Simulation summary

PBEsol run on α-cristobalite SiO2(101) surface with 4.9 single silanol groups per nm², band of the Si-O stretch of OH bonded to Si (one mode per cell) at the reacting site after the step O-SiMe3* + GaMe3 → O-GaMe2* + SiMe4 (earlier: SiMe3(NMe2) binds at O-H and loses NMe2 as HNMe2), cell area 1.6 nm² (remark: such values missed their lab check in r2SCAN+rVV10; the product may have lower forms) finished: harmonic wavenumber = 901 cm^-1